Simulation summary

Calculations on AgPd2Sr2 (space group C2/c, #15) with DFT (PBEsol) yield a density of states within about 0.2 eV of the Fermi energy of 0.327 states/eV per atom, a Hill-averaged shear modulus GH of 22.73 GPa, a Hill-averaged Young's modulus of 60.28 GPa, an energy difference ΔE with respect to the Immm phase of 11.14 meV atom⁻¹, a Poisson's ratio (Hill) of 0.326 and a longitudinal sound speed in the polycrystalline material of 3.546 km s⁻¹.
Calculations on Au6TaSb (space group P4/mmm, #123) (lattice fixed to that of TaPd6Sb) with HSE06 hybrid DFT yield a density of states within about 0.2 eV of the Fermi energy of 0.495 states/eV per atom, a Hill-averaged shear modulus GH of 25.63 GPa, a Hill-averaged Young's modulus of 74.88 GPa, a single-crystal elastic constant C11 of 349.8 GPa, a single-crystal elastic constant C12 of 317.8 GPa and a single-crystal elastic constant C13 of 307.0 GPa.
With HSE06 hybrid DFT, we obtain for Ti6O (space group P-31m, #162) a density of states within about 0.2 eV of the Fermi energy of 0.451 states/eV per atom.
With rMS-RPBEl, we obtain for Hf2FeCo (space group P4/mmm) a density of states within about 0.2 eV of the Fermi energy of 0.521 states/eV per atom, an average Fermi velocity of 4.034 10⁵ m/s, a spin polarisation in the vicinity of the Fermi level of 65.91 % and a largest atomic spin magnetic moment of 1.126 μB.